Simulation summary

PET-MAD-S 1.6 (machine-learned potential) run on Zr3Mg (I4/mmm), (001) plane strained biaxially by +1.5% finished: lowest optical phonon at the zone centre (negative if imaginary) = 95.92 cm⁻¹
HSE06 run on VWO5 (Amm2), on the lattice of RuWO5 finished: largest spin moment on one atom = 0.894 μB